Simulation summary

Q: What does r2SCAN give for LaY3Hf2Ta2N10 (space group Pm)?
A: The B_0 is 181 GPa.

Task: estimate the r2SCAN result for a (110) slab of CuZn26O27 (space group I4/mmm).
Answer: surface formation energy 0.83 J/m2

Task: estimate the r2SCAN result for the (11-20) surface of Cs13Pd5C12 (space group R-3).
Answer: surface formation energy 0.13 J/m2

Task: estimate the HSE06 result for PbPr6O4(PO4)4 (space group P-1) (remark: without LO-TO splitting).
Answer: highest Γ-point phonon frequency 1123 cm^-1

Task: estimate the r2SCAN result for CsC9 (space group P6/mmm).
Answer: E_f -0.07 eV/atom

Task: estimate the r2SCAN+rVV10 result for ZnIn2Te4 (space group I-4).
Answer: atomic volume 33.4 Å^3/atom

Task: estimate the r2SCAN result for Zr3TaPb2C3 (space group P3m1).
Answer: ρ_calc 9.67 g cm⁻³, cohesive energy (E_coh) 6.63 eV/atom and DOS at E_F 0.537 per eV per atom

Q: What does r2SCAN give for Y4AlSe3 (space group Pm-3m)?
A: The ρ_calc is 5.19 g cm⁻³, the formation energy with respect to competing phases is 18 meV/atom, the cohesive energy (E_coh) is 5.09 eV/atom and the DOS at E_F is 0.30 per eV per atom.

Task: estimate the r2SCAN+rVV10 result for PdSeS (space group P21/c).
Answer: shear modulus 24 GPa and E 62 GPa

Task: estimate the r2SCAN+rVV10 result for the (010) surface of Sr4Pt (space group Cmce).
Answer: surface formation energy 0.40 J/m2

Task: estimate the r2SCAN+U result for SrZnMn(PO4)2 (space group P-1).
Answer: shear modulus 39 GPa and E 102 GPa

Q: What does RPBE give for a (102) slab of stannite Cu2HgSnTe4?
A: The H adsorption energy (RPBE) is 0.07 eV.

Task: estimate the r2SCAN result for TbIr2P (space group Pnma).
Answer: E_f -0.94 eV/atom

Q: What does r2SCAN+rVV10 give for CsHfTe2 (space group R-3m)?
A: The magnetic moment per atom is 0.00 μB/atom.

Task: estimate the HSE06 result for GaBAs2 (space group I-42d).
Answer: theoretical band gap 1.50 eV

Q: What does HSE06 give for Ca2Sc2O5 (space group Pnma)?
A: The theoretical smallest direct gap is 5.33 eV, the ρ_calc is 3.40 g cm⁻³ and the formation energy with respect to competing phases is 71 meV/atom.

Task: estimate the HSE06 result for La4PdO7 (space group C2/m).
Answer: magnetic moment per atom 0.00 μB/atom

Task: estimate the r2SCAN result for BaLaBiZnO6 (space group Pc).
Answer: magnetic moment per atom 0.00 μB/atom

Q: What does r2SCAN give for the (104) surface of Co3Rh3Al2 (space group P4/mmm)?
A: The work function φ is 4.78 eV.

Task: estimate the HSE06 result for LaLuTiO5 (space group Pnma).
Answer: atomic volume 14.1 Å^3/atom

Task: estimate the r2SCAN result for GaSi2As (space group Pmn21).
Answer: atomic volume 21.4 Å^3/atom

Task: estimate the r2SCAN+rVV10 result for KNa2Te (space group R3m) (remark: the magnetic order is undecided).
Answer: magnetic moment per atom 0.21 μB/atom

Task: estimate the r2SCAN result for Zr5O2N5 (space group C2/m).
Answer: B_0 239 GPa

Task: estimate the r2SCAN result for a (2-1-11) slab of Mg12Zn7Al2 (space group P-3).
Answer: surface formation energy 0.79 J/m2

Q: What does HSE06 give for CaGeO3 (space group R-3)?
A: The magnetic moment per atom is 0.00 μB/atom.

Q: What does r2SCAN give for Ti3W4C7 (space group R-3m)?
A: The E_f is -0.55 eV/atom.

Task: estimate the r2SCAN+rVV10 result for the (310) surface of Rh3SbTe2 (space group Cmcm).
Answer: surface formation energy 0.92 J/m2

Task: estimate the HSEsol result for Tl2GeO3 (space group P63/mmc).
Answer: E_f -1.19 eV/atom

Task: estimate the r2SCAN result for AgBe4VO7 (space group P63mc).
Answer: shear modulus 122 GPa and E 308 GPa

Q: What does r2SCAN give for PaV31C31H (space group C2/m)?
A: The shear modulus is 184 GPa and the E is 454 GPa.

Q: What does r2SCAN give for Mn3Fe3OsN7 (space group R3) (no spin)?
A: The ρ_calc is 7.66 g cm⁻³, the cohesive energy (E_coh) is 4.69 eV/atom and the DOS at E_F is 0.696 per eV per atom.

Task: estimate the r2SCAN+rVV10 result for Mg2RhCuSb2 (space group I-42d).
Answer: atomic volume 19.6 Å^3/atom